Calculated properties

InGaZnO4 (amorphous), O atom (bonded to 2 In and 1 Zn; 3.76 Å from the defect) at an O vacancy (charge 0; the missing O was bonded to 3 In and 1 Zn; nearest metals In at 1.5 Å, In at 2.0 Å, In at 2.4 Å, Zn at 2.5 Å and Zn at 3.1 Å) by LAK on r2SCAN geometries (remark: such values missed their lab check; a learned potential made the glass) → C_Q(¹⁷O) 4.43 MHz